Simulation summary

formula, symmetry, case, functional, remark, εs, lab value
Na2LaBiTeS3, "Pm, #6", uniaxial [001] strain of +1%, r²SCAN, -, 26.5, -
Sr2Bi2S5, "C2/m, #12", -, GGA-PBEsol, -, 38.9, -
NaHClBr, "Cm, #8", +0.75% equibiaxial strain in (100), r²SCAN, -, 6.9, -
ScHfTaO6, "P42nm, #102", -, r²SCAN, -, 30.8, -
Cs2SrZn2Se3S, Cm, -, GGA-PBEsol, -, 10.4, -
Ca4SSe3, "Cmmm, #65", -, GGA-PBEsol, -, 12.1, -
Cs2RbKH4, "Cmmm, #65", -, GGA-PBEsol, -, 14.3, -
Cs3AuBr2, "Immm, #71", -, r²SCAN, -, 5.5, -
NaLi2Ac3Sb3H3, R3, -, GGA-PBEsol, doubtful, 29.6, -
Zn3PI3, "Pm, #6", -, r²SCAN, -, 9.0, -
MgCd4Te2S3, "Cm, #8", -, r²SCAN, doubtful, 9.4, -
Sc3In3Ga2N8, "P2/m, #10", -, GGA-PBEsol, -, 71.6, -
MgSc2HfO6, "R3, #146", -, GGA-PBEsol, -, 17.7, -
magnesium oxide (MgO), "P3m1, #156", +2.4% [1-100]/[11-20] shear strain, GGA-PBEsol, -, 6.0, "unstrained MgO (rocksalt, Fm-3m): static permittivity = 9.83 (300 K)"
Ca2AuO2I, R-3m, -, GGA-PBEsol, -, 9.9, -
Sr4As2HBr, "R-3m, #166", -, r²SCAN, -, 19.5, -
Sn2SiGeO8, I-4m2, -, r²SCAN, -, 14.1, -
AlScIn2N4, P2/m, -, GGA-PBEsol, -, 41.9, -
Ca2Cu4Te3Se, "Cm, #8", -, GGA-PBEsol, doubtful, 16.3, -
KLaSe2, P63/mmc, -, r²SCAN, -, 11.8, -
RbLi2BiCl6, "R-3, #148", -, r²SCAN, -, 9.4, -
potassium hydrosulfide (KHS), "P21/m, #11", "+2.4% biaxial strain parallel to (001), zero out-of-plane strain", r²SCAN, -, 6.4, -
AlInV2O8, "C2/m, #12", -, GGA-PBEsol, -, 9.4, -
AlHfTaO6, "P42nm, #102", lattice fixed to that of ScHfTaO6, r2SCAN+D3(BJ)-ATM, -, 47.5, -
Fr2K3I2Br3, "C2/m, #12", -, r²SCAN, -, 5.7, -
Al2SSe2, "Cc, #9", "+2% biaxial strain parallel to (010), zero out-of-plane strain", GGA-PBEsol, -, 9.2, -
Mg2SiTeSe3, Cm, -, GGA-PBEsol, -, 8.4, -
K3CuC4N4, "R3c, #161", -, r2SCAN+D3(BJ)-ATM, -, 5.9, -
Pb3CdS4, "C2/m, #12", -, GGA-PBEsol, doubtful, 81.2, -
In4SnO8, "C2/m, #12", uniaxial [001] strain of -2.4%, r²SCAN, -, 10.2, -
AlRhF6, R-3, -3% uniaxial strain along [1-100], GGA-PBEsol, -, 5.4, -
HgHfF6, "R-3, #148", -, r²SCAN, doubtful: it relaxed to a cell whose proportions differ from the given one's by over 8%, 8.6, -